{"formula": "Cl₂CrF₄La", "sg": "I4/mmm", "xc": "PBEsol+U", "remark": "doubtful: the cell and its end members may not have kept one structure", "excess enthalpy over a mechanical mixture of Fm-3m LaCrF₆ and Fm-3m LaCrCl₆ [meV atom⁻¹]": -8.091}
{"formula": "Cl₃CrF₃La", "sg": "Fmm2", "xc": "optPBE-vdW", "remark": "doubtful: the cell and its end members may not have kept one structure", "excess enthalpy over a mechanical mixture of Fm-3m LaCrF₆ and Fm-3m LaCrCl₆ [meV atom⁻¹]": -5.700}